Simulation summary

| Crystal | Space group | measured | Method | Enthalpy of formation [eV atom⁻¹] |
|---|---|---|---|---|
| BaCuSb | P-6m2 | - | DFT (PBEsol) | -0.7 |
| SrMgF4 (strontium magnesium tetrafluoride) | Cmcm | - | DFT (r2SCAN) | -4.0 |
| KLaRu4P4 | P4/mmm | - | DFT (r2SCAN) | -1.0 |
| rock-salt tantalum mononitride | - | TaN (phase not stated): formation enthalpy -252.3 kJ/mol (298 K) | DFT (r2SCAN) | -0.9 |
| Na4O(O2) | P2/m | - | r2SCAN+rVV10 | -1.2 |
| h-boron nitride | - | formation enthalpy -254.4 kJ/mol (hexagonal, 298 K) | r2SCAN+D4 | -1.4 |
| Hf2ZnB2 | P-6m2 | - | DFT (r2SCAN) | -0.6 |
| YTeCl | P2_1/m | - | r2SCAN+D4 | -2.0 |
| PrOs2B2 | Fddd | - | DFT (r2SCAN) | -0.5 |
| Y2BiSc3O9 | P6_3cm | - | DFT (r2SCAN) | -3.4 |
| NbAs (niobium monoarsenide) | P-6m2 | - | DFT (r2SCAN) | -0.8 |
| CsNdHgSe3 | Cmcm | - | DFT (r2SCAN) | -1.5 |